Simulation summary

Q: What does rSCAN give for monoclinic Cd$_3$Al$_3$SbAs$_2$Se$_3$ (space group No. 8) (remark: doubtful: it includes the strain energy of another functional's geometry)?
A: The E$_{mix}$ (ref. CdAlAsSe and CdAlSbSe, both R3m) is 0.172 meV per atom.